Mn3B (Pnma)
functional: DFT-r2SCAN
volumetric mass density: 6.195 g cm⁻³
mean nearest-neighbour (NN) spacing: 2.160 Å
a-axis lattice constant: 5.584 Å
b: 7.075 Å
c: 4.766 Å
average nearest-neighbor distance at the 6-coordinate B site: 2.178 Å

Sc4AgNi2Hg (R-3m)
functional: DFT-r2SCAN
volumetric mass density: 6.909 g cm⁻³
mean nearest-neighbour (NN) spacing: 2.832 Å
a-axis lattice constant: 4.683 Å
c: 23.00 Å
average nearest-neighbor distance at the 8-coordinate Hg site: 2.891 Å